DFT results

Calculations on a LaCd(110)/CuCl(110) stack with r²SCAN+rVV10 (remark: this method failed a lab check: work of separation) yield a work of separation W_sep of 1.68 J/m^2.
Calculations on the interface between Lu₃Si₅ and AlSb(001) with r²SCAN with HSE06 band edges (remark: this method failed a lab check: a barrier's change between two contacts on one III–V crystal; this method failed a lab check: a barrier's change between two nitrides or other such compounds on Si or Ge) yield an electron barrier height of 0.69 eV and a hole barrier height of 0.88 eV.
Calculations on Co3Ga on amorphous HfO2 with r²SCAN with HSE06 band edges (remark: a learned potential made the glass; doubtful) yield a hole barrier height of 3.802 eV.
With a dielectric-dependent hybrid+SOC, we obtain for the β-AlGaO₃–β-(Al₀.₇₅Ga₀.₂₅)₂O₃ heterointerface, coherently strained to (−201)-oriented β-AlGaO₃ (remark: this method failed a lab check: barrier for holes) a valence band offset Ev(β-AlGaO3) − Ev(β-(Al0.75Ga0.25)2O3) of 0.203 eV.
Calculations on the interface between WNi₄ and GaN(0001) with r²SCAN with HSE06 band edges (remark: this method failed its lab check) yield an electron barrier height of 0.93 eV and a hole barrier height of 2.22 eV.
With a dielectric-dependent hybrid+SOC, we obtain for the SrZr₀.₇₅Hf₀.₂₅O₃–BaZrO₃ heterointerface, coherently strained to (001)-oriented SrZr₀.₇₅Hf₀.₂₅O₃ a valence band offset Ev(SrZr₀.₇₅Hf₀.₂₅O₃) − Ev(BaZrO₃) of -0.127 eV, a calculated band gap of SrZr₀.₇₅Hf₀.₂₅O₃ of 6.032 eV and a calculated band gap of BaZrO₃ of 5.287 eV.
With r²SCAN with HSE06 band edges, we obtain for the interface between TiSi₂ and CdS(0001) (remark: this method failed a lab check: a barrier's change between two contacts on one III–V crystal; this method failed a lab check: a barrier's change between two nitrides or other such compounds on Si or Ge) an electron barrier height of -0.34 eV and a hole barrier height of 2.50 eV.
Calculations on a film of YMg(100) on ZnGa₂O₄(100) with r²SCAN+rVV10 with HSE06 band edges (remark: this method failed a lab check: a barrier's change between two metals on one substrate) yield an electron barrier height of 0.31 eV and a hole barrier height of 4.11 eV.